monoclinic MnMo₂V₆ (space group C2/m, no. 12), (001) surface, film thickness 6.3 Å
functional: MS1
electron work function: 3.53 eV

tetragonal Cu₈In (space group I4/mmm, no. 139), (100) surface, film thickness 7.8 Å
functional: r2SCAN+SOC
remark: doubtful
electron work function: 4.47 eV

orthorhombic Al₂AuMg₈ (space group Immm, no. 71), (001) surface, film thickness 14.3 Å
functional: rev-vdW-DF2
electron work function: 4.37 eV

Co5Te6 (space group R-3), (10-11) surface, 10.8 Å film
functional: PBEsol
electron work function: 4.57 eV

tetragonal Ga₅HfMg₂ (space group I4/mmm, no. 139), (100) surface, film thickness 4.0 Å
functional: PBEsol
electron work function: 3.98 eV

Cs2NpBr6 (space group Fm-3m), (111) surface, 19.0 Å film
functional: PBEsol
remark: doubtful
electron work function: 4.71 eV

rhombohedral C₃MoNTi₃ (space group R3m, no. 160), (112̄0) surface, film thickness 7.6 Å
functional: HSE12s
electron work function: 3.76 eV

Au₄CaSc, (110)-oriented film, ≈10 Å thick, Au → Pd substitution at the outermost Au sites
functional: r2SCAN
electron work function: 3.34 eV

orthorhombic P₄PdSr₃ (space group Immm, no. 71), (010) surface, film thickness 13.6 Å
functional: HISS
electron work function: 3.45 eV

trigonal BiNiTe (space group P3m1, no. 156), (112̄0) surface, film thickness 16.0 Å
functional: SG4
electron work function: 4.43 eV

CrPd8 (space group I4/mmm), (100) surface, 16.4 Å film
functional: HSE06
remark: not the ground state; doubtful
electron work function: 4.67 eV

tetragonal CaGeNi (space group P4/nmm, no. 129), (100) surface, film thickness 12.4 Å
functional: r2SCAN
electron work function: 3.26 eV

tetragonal HfN₄TiZr₂ (space group P4mm, no. 99), (110) surface, film thickness 6.7 Å
functional: r2SCAN
electron work function: 2.14 eV

tetragonal Cu₄MnSe₄ (space group I4̄2m, no. 121), (001) surface, film thickness 22.2 Å
functional: BLYP
electron work function: 4.15 eV

monoclinic Mo₃Se₇TeV (space group Cm, no. 8), atomically thin sheet, 2-layer-thick film
functional: r2SCAN+D3(BJ)-ATM
remark: doubtful
electron work function: 5.63 eV

monoclinic B₃V (space group C2/m, no. 12), (001) surface, film thickness 16.5 Å
functional: LDA
electron work function: 4.66 eV